Computed values

## bare InP(110), etch step SF6(g) → 2 F (each on 1 In) + SF4 (near the surface, with no covalent bond to it) (SF6 breaking its S-F bond), 1.47 nm² cell
r²SCAN+rVV10 results
Bader atomic charge of the reacting indium atom in the transition-state structure: 1.13 e
Bader atomic charge of the reacting sulfur atom in the transition-state structure: 3.31 e
Bader atomic charge of the reacting fluorine atom in the transition-state structure: -0.65 e